At the DFT (PBE) level, the (11-20) surface of hcp Hf shows a surface energy of 1.8 J/m2. According to the Bethe-Salpeter equation (on r2SCAN's bands), Se4 Si1 Sr2 in Ama2 has a binding energy of the lowest singlet exciton by the Bethe-Salpeter equation of 0.256 eV and a separation of the lowest singlet from the first that isn't dark of 74 meV. According to DFT (r2SCAN), the rubidium lithium tungsten chloride Rb2LiWCl6 in P-6m2 has an energy of formation of -1.7 eV/atom. According to DFT (PBE), LiRuGe in P4/nmm has a volume of 17 Å³/atom. At the DFT (PBE) level, NiAs-type PtSn shows a net moment of 0.0 μB/atom. At the r2SCAN+U level, the lithium cobalt iron oxide Li4CoFe3O8 in C2/m shows a volume of 9 Å³/atom. According to DFT (r2SCAN), TiNbN3 in R-3 has a density of 5.49 g/cm³ and a cohesive energy of 6.32 eV/atom. At the DFT (PBEsol) level, Pd8P in P-62m shows a density of 11.25 g/cm³ and a states at Fermi level of 0.97 per eV per atom.